DFT results

Formula & Symmetry & Case & Functional & Remark & Result \\
\hline
Ni₂O₆SnZr & R3 & at 300 kelvin & r2SCAN+U & - & phonon frequency at which cumulative κ_lat reaches 50% of the total 69 cm^-1; phonon frequency at which cumulative κ_lat reaches 90% of the total 170 cm^-1 \\
InPt₂Y & P6₃/mmc & - & r²SCAN & - & resistivity ρ at 300 K 23.0 μΩ cm \\
vacancy-ordered double perovskite Cs₂I₆Pd & - & - & r2SCAN+rVV10 & - & average frequency weighted by the Cs partial VDOS 52 cm^-1; average frequency weighted by the Pd partial VDOS 164 cm^-1; average frequency weighted by the I partial VDOS 72 cm^-1 \\
perovskite CuF₃K & I4/mcm & - & r²SCAN & without LO-TO splitting & highest optical phonon frequency at Γ 496 cm^-1 \\